DFT results

PET-OMat-S (machine-learned potential) gives Al8Co4Sc (space group I4/mmm) ((110) in-plane biaxial strain of +1.6%, no out-of-plane cell relaxation) a strain energy of 6.349 meV per atom and a mean in-plane normal stress in the tension-positive convention of 4.420 GPa.
PET-OMat-S (machine-learned potential) predicts that L10 FeNi (ε_[001] = +1.5%, uniaxial) has a strain energy of 1.355 meV per atom and a uniaxial tensile stress (negative in compression) of 2.614 GPa.
PET-OMat-S (machine-learned potential) predicts that alpha-CsSO2F (space group Pnma) ((001) biaxial strain, ε = -1%) has a strain energy of 0.403 meV per atom and a mean in-plane normal stress in the tension-positive convention of -0.260 GPa.
EAM (force field) gives Ni3Co4Fe7 (space group Pm) (under +1.5% shear between [001] and [010]) a strain energy of 0.768 meV per atom and a τ of 1.437 GPa.
RPBE predicts that BaLiAs (space group P-6m2) ((0001) biaxial strain, ε = -1.2%) has a strain energy of 2.164 meV per atom and a mean in-plane normal stress in the tension-positive convention of -1.070 GPa.
rev-vdW-DF2 gives Sn2Ge2Se3Te (space group Pm) (-0.75% biaxial strain in the (001) plane) a strain energy of 0.881 meV per atom and a mean in-plane normal stress in the tension-positive convention of -0.602 GPa.
CHGNet 0.3.0 (machine-learned potential) gives an isolated sheet of GaIn2Se2S (uniaxial strain of +1.5% parallel to the shortest primitive vector, no Poisson relaxation) a strain energy of 0.485 meV per atom and a 2D uniaxial stress σ (positive in tension) of 0.229 N/m.
PET-OMAD-S (machine-learned potential) gives Al4As3Sb (space group R3m) (-2% biaxial strain in the (0001) plane) a strain energy of 8.019 meV per atom and a mean in-plane normal stress in the tension-positive convention of -2.709 GPa.
CHGNet 0.3.0+D3(BJ) (machine-learned potential) predicts that SnTiSr2O6 (space group I4/m) (ε_[001] = -0.8%, uniaxial) has a strain energy of 0.511 meV per atom and a uniaxial tensile stress (negative in compression) of -1.571 GPa.
PBE gives Ti5PbBa4O15 (space group P4/mmm) (ε_[110] = -0.5%, uniaxial) a strain energy of 0.321 meV per atom and a uniaxial tensile stress (negative in compression) of -1.330 GPa.
CHGNet 0.3.0 (machine-learned potential) gives B2 RuAl (space group Pm-3m) (-1% biaxial strain in the (111) plane) a strain energy of 1.688 meV per atom and a mean in-plane normal stress in the tension-positive convention of -2.029 GPa.
CHGNet 0.3.0+D3(BJ) (machine-learned potential) gives InAlGa6P8 (space group Pm) (ε_[010] = +1.6%, uniaxial) a strain energy of 0.648 meV per atom and a uniaxial tensile stress (negative in compression) of 0.614 GPa.
rigid-ion Morse (force field) gives Ca2SiO4 (space group P21/c) (under uniaxial strain of -4.5% in the [100] direction, other dimensions fixed) a strain energy of 15.72 meV per atom and a uniaxial tensile stress (negative in compression) of -8.339 GPa.
Stillinger-Weber (force field) predicts that zinc-blende HgSe ((001) biaxial strain, ε = +1.2%) has a strain energy of 1.541 meV per atom and a mean in-plane normal stress in the tension-positive convention of 0.725 GPa.
RPBE predicts that MgSiNSb (space group P3m1) (under uniaxial strain of +2% in the [0001] direction, other dimensions fixed) has a strain energy of 2.136 meV per atom and a uniaxial tensile stress (negative in compression) of 1.597 GPa.
r2SCAN+rVV10 gives ordered Sn0.5Ge0.5O (space group P4/nmm) ((001) in-plane biaxial strain of +1.6%, no out-of-plane cell relaxation) a strain energy of 5.087 meV per atom and a mean in-plane normal stress in the tension-positive convention of 3.512 GPa.
SevenNet-l3i5 (machine-learned potential) predicts that ordered W0.75Mo0.25O3 (space group P4) (under uniaxial strain of -3% in the [001] direction, other dimensions fixed) has a strain energy of 9.851 meV per atom and a uniaxial tensile stress (negative in compression) of -8.530 GPa.
PBEsol predicts that Si2N2O (space group Cmc21) (-3% biaxial strain in the (010) plane, other dimensions held) has a strain energy of 22.06 meV per atom and a mean in-plane normal stress in the tension-positive convention of -9.893 GPa.
MACE-MPA-0 (machine-learned potential) predicts that Zn5MgO6 (space group Cm) (ε_[100] = -1%, uniaxial) has a strain energy of 0.435 meV per atom and a uniaxial tensile stress (negative in compression) of -1.119 GPa.
SevenNet-l3i5 (machine-learned potential) gives Mn3FeSi4 (space group R3) (+3% shear strain between [0001] and [11-20]) a strain energy of 2.304 meV per atom and a τ of 2.151 GPa.
PBEsol predicts that RhSr4SbO8 (space group C2/m) (ε_[010] = +2.25%, uniaxial) has a strain energy of 4.772 meV per atom and a uniaxial tensile stress (negative in compression) of 4.648 GPa.
PBE predicts that hexagonal LaCl3 ((0001) in-plane biaxial strain of -2.4%, no out-of-plane cell relaxation) has a strain energy of 7.313 meV per atom and a mean in-plane normal stress in the tension-positive convention of -1.692 GPa.
PBEsol predicts that corundum-type Ta2Mg4O9 (space group P-3c1) ((11-20) biaxial strain, ε = -2.4%) has a strain energy of 12.19 meV per atom and a mean in-plane normal stress in the tension-positive convention of -7.530 GPa.
PET-MAD-S 1.6 (machine-learned potential) gives NbTaAgLiO6 (space group R3) (ε_[1-100] = -1%, uniaxial) a strain energy of 0.604 meV per atom and a uniaxial tensile stress (negative in compression) of -1.710 GPa.